When cubic PtPb2 [Fm-3m] is calculated with rMS-RPBEl, the theoretical energy band gap is 0.00 eV.